crystal; case; theory; remark; result
(111) surface of germanium with every outermost atom terminated by a single hydrogen atom; etch step (*Ge)SiF3 + HCl(g) → *GeH + SiClF3(g) (HCl breaking the last Si-Ge back bond), lateral cell size: 1.25 nm²; HSE06-D3(BJ)//r2SCAN+rVV10 with a ωB97M-V cluster correction; r2SCAN+rVV10 missed its lab check on barriers; "ΔE‡ relative to the adsorbed reactants 1.82 eV; E(TS) − E(separated reactants) 1.62 eV; backward barrier from the surface-bound products 2.36 eV; overall energy barrier (largest increase from any state to a subsequent one, including desorption) 1.82 eV"
reaction of SiFI₃ with HI to form SiI₄ and HF in the gas phase; -; transition-state theory with Eckart tunneling on ωB97M-V//ωB97X-D3(BJ); this method missed its lab check on rates; "log10(k_∞/k_coll) at 100 °C -30.2; log10(k_∞/k_coll) at 200 °C -24.6; log10(k_∞/k_coll) at 300 °C -21.0; log10(k_∞/k_coll) at 400 °C -18.5"
Si–N bond-breaking reaction of Si(NHSiH₃)(OH)₂-NHSiH₃ (a cluster representing silicon nitride) with F⁻ and NH₄⁺ in water; associative route in 1 M pre-associated etchant with 3 extra explicit solvent waters; LC-ωPBE-D3(BJ)/SMD//B3LYP-D4; "this method missed its lab check; the change with temperature is unreliable; ωB97M-V's Si-N barriers are far below those from measured etch rates"; log10 of the Eyring rate constant per bond (s⁻¹) at 80 °C and 1 M preassociated etchant 4.2
amorphous In-Ga-Zn oxide (In:Ga:Zn = 10:1:1); "O atom (bonded to 3 In and 1 Ga; 2.98 Å from the defect) at interstitial H (charge +1; as a hydroxyl; nearest metals In at 2.6 Å, Ga at 2.7 Å, In at 2.7 Å, In at 3.3 Å and In at 3.4 Å)"; r²SCAN; "such values missed their lab check; a learned potential made the glass; includes a lasting rearrangement of the glass"; "nuclear quadrupole coupling constant C_Q of ¹⁷O -1.70 MHz; asymmetry parameter η of the electric field gradient tensor 0.44"
clean Ta(110) surface; "Cl atom (bonded to 3 Ta of the surface; one of 2 alike) of the adsorbed product of the step SiH2Cl* → SiH2* + Cl* (earlier: SiH2Cl2 dissociates at its bond to Cl), at a coverage of 0.81/nm²"; RPBE ΔSCF on r2SCAN+rVV10 geometries; "its lab check passed, but had no case like this; the product may have lower forms"; Cl 2p3/2 binding energy (referenced to the Fermi level, calibrated to one measured line) 199.73 eV
fragmentation Ta(NH₂)(HI)I₄(a) → Ta(NH₂)I₄(a) + HI(a) on (10-11)-oriented ε-TaN with nitrogen termination; -; rev-vdW-DF2; further bonds break past the saddle; "tantalum-iodine distance in the activated complex (bond being broken) 2.89 Å; magnitude of the imaginary frequency at the transition state in the rigid-slab approximation 30 cm⁻¹; Q_ads^TS (Bader, net) -0.97 e; ZPE correction to the forward barrier -0.02 eV"
GeO2 on Ge(001); "Ge atom (bonded to 5 O at 1.75 to 2.00 Å; 3.3 Å from the defect's centre; 2.9 Å into the amorphous GeO2 from the interface) at interstitial H (charge -1; 0.1 Å into the amorphous GeO2 from the interface) in a stack"; HSE06 ΔSCF; "atoms' shifts narrowly missed their lab check; one small model of the interface; includes a wider rearrangement of the stack; atoms move off their sites"; Ge 2p binding energy shift with respect to the same atom without the defect -0.53 eV
α-cristobalite SiO2(101) with 2.4 OSiMe3 and 2.4 OH per nm²; "Cl atom (bonded to Mo; one of 3 alike) of intact adsorbed MoCl5, coverage 0.61 per nm²"; HSE06 ΔSCF on r2SCAN+rVV10 geometries; "not checked against measurements; one of several forms of this termination; less sure, as electrons probably drifted into a level that the hole pulls down"; Cl 2p3/2 core-electron binding energy shift (ΔCEBE) relative to Cl bound to H in an isolated HCl molecule -3.03 eV